First-principles data

DFT-PBEsol predicts that the In4 Sn1 Te5(110) surface [I4/mmm] (12.4 Å film) has a surface formation energy of 0.23 J/m^2. hybrid DFT (HSE06) gives the Ag3 Au1(010) surface [C2/m] (4.3 Å film) (remark: doubtful: it includes the strain energy of another functional's geometry) a surface formation energy of 0.94 J/m^2. SCAN gives the Ba1 Bi1 H1 Mg1(11-20) surface [P3m1] (12.0 Å film) (remark: doubtful: it includes the strain energy of another functional's geometry) a surface formation energy of 0.62 J/m^2. MACE-MPA-0+D3(BJ) (machine-learned potential) gives the As1 Cu1 O4(110) surface [I4_1md] (9.0 Å film) a surface formation energy of 0.64 J/m^2.